Computed values

Compound	System	Theory	Remark	BE(C 1s) relative to the Fermi edge with single-line experimental calibration [eV]
O-precovered Ru(0001) (0.25 ML, hcp sites, 2×2)	C atom (in C11H13Hf; bonded to H, 2 C and Hf; one of 10 alike) of reacted HfCp2Me2 (split into C11H13Hf (on O) and CH3 (on Ru)), coverage 0.99 × 10¹⁴ cm⁻²	PBEsol ΔSCF on r2SCAN+rVV10 geometries	its lab check passed, but had no case like this; other products may be lower	284.69